DFT results

formula; space group; case; theory; remark; result
the 180° domain wall on (10-10) in wurtzite Al0.500Zn0.250Hf0.250N; -; the zigzag inversion boundary IDB*, one random arrangement of 216 sites; PBEsol on r2SCAN+rVV10 geometries; not checked against measurements; "domain wall energy density 164 mJ/m²; average Peierls-type barrier for one-step motion of a flat domain wall 240 mJ/m²"
H loss from adsorbed Si₃H₈ to give SiH₃SiH₂SiH₂* and H* on the Ni/Si termination of NiSi(111) after preadsorption of 1.7 CH₂CHCH₂/nm²; -; 1.16 nm² surface supercell; harmonic transition-state theory on RPBE//rev-vdW-DF2; "the saddle has no imaginary mode on a rigid slab; the saddle is mainly another motion than the bond's breaking; the reactant is unbound in this method, so this means little"; "log10 k_fwd (s⁻¹) at 200 °C 9.9; log10 k_fwd (s⁻¹) at 300 °C 10.3; log10 k_fwd (s⁻¹) at 400 °C 10.6"
arsenic dangling bond with two Ga back-bond neighbors near the interface between Al₂O₃ and As-terminated GaAs(001); -; 0.7 Å into the GaAs from interface 1, the upper As-terminated (001) face of GaAs against Al2O3, total charge 0, reaction: As-H → bare As + H on a nearby anion; HISS + transition-state theory with a kT/h prefactor; "one path at one site in one model; the atom ends bonded to another, not bare; not checked against measurements"; "base-10 logarithm of the reverse rate constant (s⁻¹) including zero-point energy at 125 °C 10.0; base-10 logarithm of the reverse rate constant (s⁻¹) including zero-point energy at 400 °C 11.4"
amorphous InZnO_x (In/Zn = 5/1); -; "O atom (of a hydroxyl; neighbours In at 2.23 Å (which has 6 O), In at 2.26 Å (5 O), In at 2.28 Å (5 O); H at 0.984 Å; 0.98 Å from the defect) at interstitial H (charge +1; as a hydroxyl; nearest metals In at 2.4 Å, In at 2.6 Å, Zn at 2.8 Å, In at 2.8 Å and In at 2.8 Å)"; LAK with a full core hole on r2SCAN geometries; "such values missed their lab check; a learned potential made the glass"; "O K-edge XAS onset shift vs. the same atom in the defect-free structure 2.31 eV; O K-edge XAS centroid shift vs. the same atom in the defect-free structure 1.06 eV"
HfZrO₄; Pc; Ti–H complex (Ti_Hf–Hᵢ), polar orthorhombic phase, Hf and Zr in alternate (001) planes, charge 0, spin 1/2, about C1 symmetry, nucleus: Ti with 7 O at 2.08 to 2.36 Å and 1 H at 2.30 Å, part of the defect and with the most spin; hybrid DFT (HSE06); not checked against measurements; "⁴⁷Ti quadrupolar coupling constant 56.8 MHz; quadrupolar asymmetry parameter ηQ 0.44"
atomic O adsorbed on Ir(211) precovered with 1.6 (EtCp) per nm²; -; 1.82 nm² cell; rev-vdW-DF2; this method missed its lab check on clean surfaces; formation energy w.r.t. H₂O(g) + H₂(g) -0.26 eV
amorphous GaZnO_x (Ga/Zn = 1/2); -; "O atom (neighbours Zn at 1.93 Å (which has 4 O), Zn at 1.94 Å (4 O), Zn at 1.96 Å (4 O), Zn at 2.05 Å (5 O); 2.56 Å from the defect) at an O vacancy (charge 0; the missing O was bonded to 1 Ga and 3 Zn; nearest metals Ga at 1.4 Å, Zn at 1.6 Å, Zn at 2.2 Å, Zn at 2.3 Å and Zn at 3.2 Å), 1 eV broadening, energies calibrated against the measured ZnO peak"; r2SCAN with a full core hole; "such values missed their lab check; a learned potential made the glass"; "O K-edge absorption threshold (taken at a cross-section of 0.25 Mb) 532.14 eV; O K-edge XAS intensity-weighted average energy (IWAE, 528–548 eV) 538.84 eV; energy of the 1st of 2 peaks in the oxygen K-edge X-ray absorption spectrum 535.5 eV; hν at the 2nd of 2 O K-edge absorption maxima 544.6 eV"
RuCl(CO)₂ on Al/Ru-terminated RuAl(110); -; -; r2SCAN+rVV10//rev-vdW-DF2; "the same calculation in rev-vdW-DF2 missed its lab check; the slab's lower magnetic state isn't used"; formation energy referenced to solid Ru and gas-phase CH₄, H₂O, HCl and H₂ 1.30 eV
polar orthorhombic (Pca21) Hf0.5Zr0.5O2 with Ba on 6.25% of the cation sites and W on 6.25% of the cation sites; -; stress-free, one quasi-random Hf14Zr14Ba2W2O64 cell, uniform polarization reversal with oxygen crossing the cation planes, through Pbcm; DFT (PBEsol); "the same calculation in r2SCAN+rVV10 missed its lab check; real films switch at far lower fields"; "intrinsic Ec from the steepest slope of the path (forward) 14.8 MV/cm; intrinsic coercive field from the maximum slope of the switching path, backward 12.5 MV/cm"
Ta; Im-3m; randomly distributed substitutional Ru on Ta sites, mean over directions with stationary atoms, 12.0 defects for every 100 sites of the host lattice; r2SCAN + Kubo-Greenwood on PBEsol geometries; -; "residual resistivity ρ0 20.1 μΩ-cm; concentration-normalised residual resistivity of the defects 1.7 μΩ cm per % of sites"
adsorbate-free Cu(111); -; "C atom (in CH3; bonded to 3 H, and to 3 Cu of the surface; one of 2 alike) of the adsorbed product of the step AlMe2* → AlMe* + Me* (earlier: AlMe3 monomer dissociates at its bond to Me), coverage 1.14 × 10¹⁴ cm⁻²"; r2SCAN+rVV10; the product may have lower forms; "r(C-H) 1.10 Å; shortest C–Cu bond length to the surface 2.17 Å; C-Cu bond length to surface (max) 2.25 Å; vertical position with respect to the top non-H surface atom prior to adsorption 1.7 Å"
α-quartz SiO2(10-10) with 7.6 vicinal silanols per nm²; -; "surface O atom (bonded to H and Si, and to Al of the adsorbate; donating an H bond to O; 0.1 Å below the adsorbate-free surface's top heavy atom) beside intact adsorbed AlCl3, coverage 0.76 per nm²"; HSE06 ΔSCF on r2SCAN+rVV10 geometries; its lab check passed, but had no case like this; "O 1s core-level binding energy (CLBE, from the surface's pre-adsorption vacuum level, aligned to one measured peak) 539.43 eV; ΔBE(O 1s) vs. the substrate peak 1.34 eV"